Compound & Case & Functional & Remark & Result \\
\hline
Y$_{2}$Si$_{2}$O$_{7}$ glass & reaction Y-O + NH3 → Y-NH2 + H-O of one molecule with one Y-O bond, one site picked for a low TS, d(Y–O) = 2.39 Å, CN(attacked Y) = 8 O, CN(leaving O) = 1 Si + 2 Y, angles to the bond at O = 92°, 112° & rev-vdW-DF2 on r²SCAN+rVV10 geometries & barely checked against measurements; a learned potential made the glass; other bonds change too; probably about 0.2 eV too low, to judge by coupled cluster on molecules; the search is unsure in glasses with a metal & transition-state energy (relative to the free gas and the empty glass) 0.32 eV; activation barrier (from the molecule's lowest state beside the bond) 0.48 eV \\
pristine monoclinic HfO$_{2}$(001) & F atom (bonded to Mo, and to Hf of the surface; one of 2 alike) of intact adsorbed MoF6, at a coverage of 0.95/nm² & HSE06 ΔSCF on r²SCAN+rVV10 geometries & its lab check passed, but had no case like this; the surface is metastable, as it has a lower form; partly dissociated, with a bond stretched by over 18%; at best metastable, as a reacted form is lower; a bond of the surface opens & core-level F 1s binding energy (from the vacuum level of the adsorbate-free surface, calibrated to one measured line) 690.98 eV \\
dimerized Ge(100)-(2×1), θ(H) = 1 ML, one H on every dimer atom & reaction Ge-H* + SiCl4 → Ge-Cl* + SiHCl3 (ligand's swap with surface hydrogen), 1.28 nm² simulation cell & RPBE//r²SCAN+rVV10 & not checked against measurements & activation barrier (from the adsorbed state) 1.71 eV; transition-state energy (relative to the separated reactants) 2.10 eV; reverse barrier (from the adsorbed products) 1.83 eV; overall barrier (largest rise from any state to a later one, desorption included) 2.10 eV \\
abstraction saddle point of the gas-phase reaction W(CH$_{3}$)$_{6}$ + NH$_{2}$ → W(CH$_{2}$)(CH$_{3}$)$_{5}$ + NH$_{3}$ & on the doublet potential energy surface & ωB97X-D3(BJ) & - & C-H distance (breaking bond) 1.28 Å; C-H Mayer bond order (breaking bond) 0.59; N-H distance (forming bond) 1.34 Å; N-H Mayer bond order (forming bond) 0.47 \\